With PBEsol, we obtain for a neutral Si vacancy in K2SiAs2 in Ibam (30-atom cell, from the pure elements) a formation enthalpy of 2.81 eV.

Calculations on a neutral Ta-on-W antisite (6-fold site) in TaW2MoAs6 in Cm (30-atom cell, from the pure elements) with rev-vdW-DF2 (remark: doubtful: it includes the strain energy of another functional's geometry) yield a formation enthalpy of -0.63 eV.

Calculations on the neutral sulfur vacancy in Nb5S2 in No. 2 (Nb-rich environment, 28 atoms per supercell) with HSE06 (remark: doubtful: it includes the strain energy of another functional's geometry) yield a formation enthalpy of 1.12 eV.

Calculations on the neutral indium vacancy (next to 2 Ge and 4 S) in In4GeS3 in No. 139 (32-site supercell, all Δμ = 0 relative to the elemental phases) with PBEsol yield a formation enthalpy of 0.99 eV.